DFT results

## TiBC (space group No. 194)
PBEsol+DMFT results
max. long-lived d moment (PM state): 0.166 μ_B
largest equal-time local magnetic moment of any d shell: 1.556 μ_B
mass enhancement m*/m: 1.188

## Al2B3P4Sb (space group No. 160)
r²SCAN results
remark: without LO-TO splitting
highest phonon wavenumber at q = 0 (without LO–TO splitting): 757 cm⁻¹